compound, symmetry, case, theory, remark, result
reaction Ru(dmbd)(CO)3(g) + AlH(CH3)2(g) → RuAl(s) + 25/14 CHCCCH(g) + 3 CO(g) + 5 H2(g) + 6/7 CH4(g), -, "dmbd: 2,3-dimethylbutadiene", ωB97M(2) with measured sublimation enthalpies and rev-vdW-DF2's formation energy of the solid, the same calculation in ωB97M-V missed its lab check, reaction enthalpy ΔH at T = 298 K 8.74 eV
O-site Cl dopant in low-density a-InGaZnO4 (4.75 g/cc), -, -, DD-PBE0, a learned potential made the glass; not checked against measurements; the sites that gave a value needn't be typical, "standard deviation over sites of the Fermi level, counted upwards from the conduction band minimum, at which the ion takes two electrons and parts into a neutral O vacancy and a distant ion (charge +1) 0.21 eV"
Cu(P(CH3)3)(ads) → Cu(ads) + P(CH3)3(ads) on θ-CuAl2(101) (Al/Cu-terminated), -, -, harmonic transition-state theory on r2SCAN+rVV10//rev-vdW-DF2, the same calculation in rev-vdW-DF2 missed its lab check on barriers, base-10 logarithm of the forward reaction rate constant in s⁻¹ at 200 °C 4.6; base-10 logarithm of the forward reaction rate constant in s⁻¹ at 300 °C 6.0; base-10 logarithm of the forward reaction rate constant in s⁻¹ at 400 °C 7.0; base-10 logarithm of the per-site reverse rate constant in s⁻¹ at 300 °C and unit coverages 8.5
arsenic vacancy with an added sulfur atom near the interface of Al2O3 deposited on cation-terminated In0.5Ga0.5As(001), -, "2.0 Å into the In0.5Ga0.5As from interface 1, the upper cation-terminated (001) face of In0.5Ga0.5As against Al2O3", HISS, one site in one model; shallow levels aren't counted, stable charge from the valence band maximum to the conduction band minimum of In0.5Ga0.5As 1 e
reaction AlH(iPr-amd)* → Al(iPr-amd)* + H* on Al/Cu-terminated η2-CuAl(001) (axes b < c < a), -, "iPr-amd: N,N'-diisopropylacetamidinate", rev-vdW-DF2, "the barrier may be far too high, as the path may not begin at the reactant's lowest pose", "aluminum-hydrogen distance in the activated complex (bond being broken) 2.91 angstrom; transition-state imaginary-mode wavenumber with immobile slab atoms, sign dropped 78 cm-1; net adsorbate charge at the transition state from Bader analysis 0.12 e; ZPE difference between transition state and initial state -0.01 eV"
reaction CH2CHCH2O* + O* → CH2CHCHO* + OH* on the Ni(111) surface, -, -, RPBE//rev-vdW-DF2, not checked against measurements, ΔrE for separately adsorbed species -0.21 eV
(0001) surface of β-Si3N4 bearing 6.0 NH2 and 6.0 NH per square nanometer, -, "band of the Mo-N stretch of N bonded to two C and Mo (mixed with the skeletal bend at Mo bonded to four N; the higher in wavenumber of 2 such; one mode per cell) at the reacting site after the step N-H* + Mo(NtBu)2(NMe2)2 → N-Mo(NtBu)2(NMe2)* + HNMe2, 1.5 nm² cell", PBEsol, the product may have lower forms, mean length of the bonds involved in the stretch 1.961 angstrom
near-interface O interstitial at Al2O3 on Al0.25Ga0.75N(0001), -, "5.9 Å into the Al0.25Ga0.75N from interface 1, the Ga face, (0001), of Al0.25Ga0.75N against Al2O3, bonded to 1 Al + 3 Ga at charge +2, bonded to 1 Al + 2 Ga at charge -2", HSE06, one site in one model; includes a wider rearrangement of the stack; the defect moves or rebonds away from this site; this method missed its lab check, effective correlation energy U_eff at charge state +1 -0.01 eV; effective correlation energy U_eff at charge state 0 1.95 eV
a-In-Ga-O (cation ratio In:Ga = 1:2), -, "O atom (bonded to 1 In and 2 Ga; 3.34 Å from the defect) at an O vacancy holding one H (charge +1; as H on metal; the missing O was bonded to 1 In and 2 Ga; nearest metals Ga at 1.9 Å, In at 2.3 Å, Ga at 2.5 Å, Ga at 2.8 Å and Ga at 3.5 Å)", HSE06 on r2SCAN geometries, "such values missed their lab check; a learned potential made the glass; the sign means little, as η is near 1", ¹⁷O quadrupolar coupling constant C_Q 5.43 MHz
Co, #225, "atomic H_ads on the (111) face, unreconstructed, with the B step (close-packed, with a triangular microfacet), on the vicinal (332) surface with terraces 11.3 Å wide, one H per 7.3 Å of step, with H in the terrace's middle, in an hcp hollow, bonded to 3 Co of the terrace", RPBE on rescaled PBEsol geometries, not checked against measurements, ΔE vs. lowest-energy terrace site 0.02 eV
P-4m2 Si3Ge with 7.5×10²⁰ Mg atoms/cm³ occupying 6.25% of the Ge positions, -, "ordered alloy, periodic array of neutral dopants, at the undoped r2SCAN lattice, no spin-orbit coupling", HSE06 on r2SCAN geometries, "not checked against measurements; unreliable, as the coarse k-mesh may polarize the carriers falsely; its carriers are neither clearly free nor bound", CBM spin splitting (minority − majority) 0.012 eV
gaseous AgCp, -, name: (cyclopentadienyl)silver, G0W0@ωB97X-D3(BJ)//ωB97X-D3(BJ), not checked against measurements, "electron binding energy of occupied level 13, numbered downward from the highest with degenerate levels taken together 25.7 eV"
a-In–Ga–Zn–O with cation ratio In:Ga:Zn = 2:1:2, -, "12 non-hydroxyl O atoms (those within 4 Å of the defect) at interstitial H (charge +1; as a hydroxyl; nearest metals In at 2.5 Å, In at 2.5 Å, In at 2.7 Å, Zn at 3.0 Å and In at 3.3 Å)", r2SCAN, "not checked against measurements; a learned potential made the glass; without the cell's charged background, about 0.2 eV higher per unit of positive charge", "mean O 1s binding energy shift in the initial-state approximation, relative to the same atoms without the defect 0.11 eV"
a-In–Ga–Zn–O with cation ratio In:Ga:Zn = 3:2:1, -, "O atom (bonded to 3 In; 3.18 Å from the defect) at an O vacancy holding one H (charge -1; as H on metal; the missing O was bonded to 2 In and 2 Ga; nearest metals Ga at 1.6 Å, Ga at 1.7 Å, In at 2.5 Å, In at 2.9 Å and In at 3.5 Å)", LAK on r2SCAN geometries, "such values missed their lab check; a learned potential made the glass; metals trap two of the electrons, and in HSE06 such forms are almost never as stable as charge +1; includes a lasting rearrangement of the glass", ¹⁷O quadrupolar coupling constant C_Q 4.80 MHz
H-covered Si(110) with one adatom bound to each topmost Si, -, "etch step (*Si)(*SiH)2Si• + CH3Cl(g) → (*Si)(*SiH)2SiCl + CH3(g) (the dangling bond taking Cl from CH3Cl), 1.25 nm² cell", HSE06-D3(BJ)//r2SCAN+rVV10, this method missed its lab check on barriers; semilocal DFT tends to lower or remove radicals' barriers, "ΔE‡ relative to the adsorbed reactants 0.42 eV; E(TS) − E(separated reactants) 0.18 eV; activation energy of the reverse reaction starting from the adsorbed products 0.76 eV; overall reaction barrier, taken as the greatest climb from any state to a later one on the energy profile including desorption 0.42 eV"
B-Nb2O5, C2/c, "Ir on Nb's site, with the pure elements as reservoirs", HSE06, a hybrid suits this metal reservoir poorly; not checked against measurements, "defect formation energy ΔHD,q (q = 0, EF = EV) 8.23 eV; defect formation energy ΔHD,q (q = -1, EF = EV) 10.49 eV; defect formation energy ΔHD,q (q = -2, EF = EV) 12.94 eV"